Crystal, Space group, Case, experimental value, Theory, Remark, Result
WMoVSe6, -, "neutral Se vacancy (next to 1 V and 2 W) in a sheet, 27-atom cell", -, PBEsol, doubtful, electron affinity 5.1 eV
orthorhombic LaTiO3, Pnma, -, -, MACE-MPA-0 (machine-learned potential), -, E_f -3.4 eV atom⁻¹
Sn2GeS2Se4, -, "Bi substituting for Sn in a sheet, 7.14% Bi", -, HISS, -, ionisation energy 6.7 eV
beta-WB, Cmcm, "(100) surface, 9.5 Å film", -, TM, -, work function φ 4.8 eV
LaTl5Te4, C2/m, "(010) surface, 9.2 Å film", -, r2SCAN, -, theoretical band gap E_g 1.5 eV
Sb3AsS6, Pmc2_1, "two-dimensional structure, thickness 1 layer", -, rVV10, doubtful, ionisation energy 5.8 eV
Rb2AgNbS4, Fddd, "(010) face, film thickness 13.5 Å", -, rev-vdW-DF2, -, ionisation energy 4.9 eV
ferroelectric LiTaO3, R3c, -, "shear modulus 92.02 GPa (trigonal, 298 K, Hill average of single-crystal elastic constants), Young's modulus 200 GPa (approximate value), C11 228 GPa (single crystal), C12 47 GPa (single crystal, 298 K), C13 80 GPa (single crystal, 298 K, constant field), C33 275 GPa (single crystal, 298 K, constant field)", PBEsol, -, Voigt–Reuss–Hill shear modulus 91.55 GPa; VRH Young's modulus 223.2 GPa; second-order elastic constant C11 236.8 GPa; second-order elastic constant C12 52.46 GPa; second-order elastic constant C13 86.74 GPa; second-order elastic constant C33 276.0 GPa
L21 HfAu2In, -, "substitutional Pb on the In site, site fraction 1/8", -, HSE06, -, density of electronic states g(E) within roughly 0.4 eV on either side of the Fermi level 0.284 states/eV per atom
VPd12, Im-3, "substitutional Au on the Pd site, site fraction 1/24", -, LDA, doubtful: it includes the strain energy of another functional's geometry, energy of substitution -0.1 eV
RhPdAgIn, F-43m, -, -, r²SCAN-L, doubtful: it includes the strain energy of another functional's geometry, E_f -0.3 eV atom⁻¹
beta-Nb2C, -, "substitutional Zr on the Nb site, site fraction 1/18", -, PBEsol, -, density of electronic states g(E) within roughly 0.4 eV on either side of the Fermi level 0.532 states/eV per atom
Ba4SbBr5, C2/m, "(010) face, film thickness 7.4 Å", -, HSE06, -, theoretical band gap E_g 1.4 eV
NaFe2Sb2, I4/mmm, "(100) surface, 5.2 Å film", -, PBEsol, -, work function φ 3.4 eV
Ag2AuVS4, I-42m, "(100) face, film thickness 8.3 Å", -, r2SCAN, -, electron affinity 5.7 eV
Ir4As4Te3Se, R3, -, -, vdW-DF2, -, E_f -0.2 eV atom⁻¹